formula; space group; functional; remark; alloy formation enthalpy from the Fm-3m parent compounds BaO and SrO [meV atom⁻¹]
BaSrO2; P4/mmm; DFT (PBE); doubtful: the cell and its end members may not have kept one structure; 50.67